Computed values

r2SCAN meta-GGA run on HfTaWSn (Pm, No. 6) (remark: doubtful: it includes the strain energy of another functional's geometry) finished: formation energy referenced to the P21/m phases of HfW₂Sn and HfTa₂Sn = -40.05 meV atom⁻¹